[r²SCAN+rVV10] a-Si3N4 with 4.3 NH2/nm² and 4.3 NH/nm², HfCl4 adsorbed on a full inhibitor layer of butylamine (bound by BuNH2 → C4H11N*; 1.7 per nm²), 1.16 nm² surface unit cell (remark: not checked against measurements; one patch of a glass that a learned potential made; the slab has a lower form): molecular ΔE_ads (negative for binding) = -2.37 eV